First-principles data

[binary-encounter-Bethe (BEB) theory on G0W0 levels//ωB97X-D3(BJ)] gaseous Pd(hfac), name: (hexafluoroacetylacetonato)palladium (remark: not checked against measurements): total electron-impact ionization cross section at 70 eV = 23.6 Å², total electron-impact ionization cross section at 100 eV = 24.6 Å², total electron-impact ionization cross section at 200 eV = 21.8 Å², total electron-impact ionization cross section at 500 eV = 14.0 Å², total electron-impact ionization cross section at 1000 eV = 8.85 Å²
[binary-encounter-Bethe (BEB) theory on G0W0 levels//ωB97X-D3(BJ)] gaseous Ti(allyl)Cl3, name: (allyl)trichlorotitanium (remark: not checked against measurements): total electron-impact ionization cross section at 70 eV = 21.7 Å², total electron-impact ionization cross section at 100 eV = 20.9 Å², total electron-impact ionization cross section at 200 eV = 16.4 Å², total electron-impact ionization cross section at 500 eV = 9.48 Å², total electron-impact ionization cross section at 1000 eV = 5.72 Å²
[binary-encounter-Bethe (BEB) theory on G0W0 levels//ωB97X-D3(BJ)] gaseous Si(SH)2, name: bis(sulfanyl)silicon (remark: not checked against measurements): total electron-impact ionization cross section at 70 eV = 12.2 Å², total electron-impact ionization cross section at 100 eV = 11.2 Å², total electron-impact ionization cross section at 200 eV = 8.20 Å², total electron-impact ionization cross section at 500 eV = 4.51 Å², total electron-impact ionization cross section at 1000 eV = 2.66 Å²
[binary-encounter-Bethe (BEB) theory on G0W0 levels//ωB97X-D3(BJ)] gaseous Ga(OiPr), name: isopropoxogallium (remark: not checked against measurements): total electron-impact ionization cross section at 70 eV = 13.8 Å², total electron-impact ionization cross section at 100 eV = 13.5 Å², total electron-impact ionization cross section at 200 eV = 11.1 Å², total electron-impact ionization cross section at 500 eV = 6.79 Å², total electron-impact ionization cross section at 1000 eV = 4.23 Å²
[binary-encounter-Bethe (BEB) theory on G0W0 levels//ωB97X-D3(BJ)] gaseous MoH5, name: molybdenum pentahydride (remark: not checked against measurements): total electron-impact ionization cross section at 70 eV = 8.36 Å², total electron-impact ionization cross section at 100 eV = 7.93 Å², total electron-impact ionization cross section at 200 eV = 6.12 Å², total electron-impact ionization cross section at 500 eV = 3.52 Å², total electron-impact ionization cross section at 1000 eV = 2.12 Å²